We ran r2SCAN+rVV10 on TaI$_5$ on clean Cu(111) (non-dissociative adsorption, θ = 1.14 nm⁻²) and found that its d$_{min}$(I_ads-Cu_surf) is 2.66 angstrom, its d$_{min}$(Ta_ads-Cu_surf) is 2.51 angstrom and its largest adsorption-induced change in I-Ta bond length is 0.258 angstrom.